{"formula": "C11b NbSi2", "case": "(100) facet, d_slab = 4.9 Å", "xc": "PBEsol", "work function [eV]": 4.2, "lab value": "NbSi2 (P6222): work function = 4.18 eV (298 K)"}
{"formula": "cubic Pd1 Te2", "sg": "Pa-3", "xc": "BLYP+U", "remark": "doubtful", "calculated gap between filled and empty levels [eV]": 0.136}